Ni-on-Al substitutional defect at a CsCl-type RuAl Σ5 (310)[001] symmetric tilt CSL boundary, solute coverage of 3.55 nm⁻² by PBEsol + Landauer transport (remark: the same calculation in r2SCAN missed its lab check on pure metals' clean boundaries; what a magnetic solute adds depends strongly on the functional; the functionals differ on the solute's moment; may not be converged; its magnetic state is unsure) => RA_doped − RA_clean 0.080 fΩ m², specific resistance 2.33 fΩ m², mean reflection coefficient for electrons 75.3 %, Landauer conductance per unit area 0.3236 ×10¹⁵ S/m²
missing Al atom at the 180° domain boundary on (10-10) in wurtzite-phase AlN, zigzag inversion domain boundary (IDB*), charge state q = -3, one defect per 93 Å² of wall, planar wall motion by PBEsol on r2SCAN+rVV10 geometries (remark: not checked against measurements; uncorrected for its images' field, which can attract the wall) => migration barrier for the domain-wall step through the defect, easier direction 1.452 eV, barrier to the wall stepping through the defect in the less favourable direction 2.407 eV, E_a for domain-wall motion past the defect (overall, easy direction) 3.552 eV, overall activation energy for the domain wall to cross the defect, harder direction 3.697 eV
gas-phase dissociative electron attachment e⁻ + VCl3(NMe2) → VCl2(NMe2) + Cl⁻ by ωB97M-V//ωB97X-D3(BJ) (remark: not checked against measurements) => thermochemical onset at 0 K -0.30 eV
bare Mo(110), reaction MoO2Cl2 → MoOCl2* + O* (dissociative adsorption), 1.12 nm² cell by r2SCAN+rVV10 (remark: other bonds change too) => Bader partial charge of the reacting oxygen atom at the transition state -1.10 e